{"compound": "amorphous In-Zn-O with In:Zn = 1:2", "system": "Zn atom (bonded to 4 O; 2.87 Å from the defect) at an O vacancy (charge +2; the missing O was bonded to 1 In and 3 Zn; nearest metals Zn at 2.5 Å, In at 2.8 Å, Zn at 2.9 Å, Zn at 3.0 Å and Zn at 3.1 Å)", "method": "LAK on r2SCAN geometries", "remark": "such values missed their lab check; a learned potential made the glass", "zinc-67 quadrupolar coupling C_Q [MHz]": 32.5}
{"compound": "amorphous Ga-Zn-O with Ga:Zn = 1:2", "system": "Zn atom (bonded to 4 O; 2.41 Å from the defect) at an O vacancy holding one H (charge +1; as H on metal; the missing O was bonded to 1 Ga and 3 Zn; nearest metals Zn at 1.8 Å, Zn at 1.9 Å, Zn at 2.8 Å, Ga at 3.0 Å and Zn at 3.2 Å)", "method": "r²SCAN", "remark": "such values missed their lab check; a learned potential made the glass; includes a lasting rearrangement of the glass", "zinc-67 quadrupolar coupling C_Q [MHz]": 42.7, "quadrupolar asymmetry parameter η_Q": 0.27}
{"compound": "amorphous InGaZnO_x (In/Ga/Zn molar ratio 2/1/3)", "system": "Zn atom (bonded to 4 O; 3.04 Å from the defect) at an O vacancy holding one H (charge +1; as H on metal; the missing O was bonded to 2 In and 1 Ga; nearest metals In at 2.1 Å, In at 2.3 Å, Ga at 2.7 Å, Zn at 3.0 Å and Ga at 3.2 Å)", "method": "HSE06 on r2SCAN geometries", "remark": "such values missed their lab check; a learned potential made the glass; includes a lasting rearrangement of the glass", "zinc-67 quadrupolar coupling C_Q [MHz]": 24.5}
{"compound": "amorphous InGaZnO_x (In/Ga/Zn molar ratio 1/3/6)", "system": "Zn atom (bonded to 4 O; 3.70 Å from the defect) at an O vacancy with one H 3.6 Å away (charge -1; as H on metal; the missing O was bonded to 4 Zn; the metals nearest to the vacant site are Zn at 1.6 Å, In at 1.6 Å, Zn at 1.9 Å, Zn at 3.3 Å and Zn at 3.5 Å)", "method": "LAK on r2SCAN geometries", "remark": "such values missed their lab check; a learned potential made the glass; metals trap two of the electrons, and in HSE06 such forms are almost never as stable as charge +1", "zinc-67 quadrupolar coupling C_Q [MHz]": 18.2}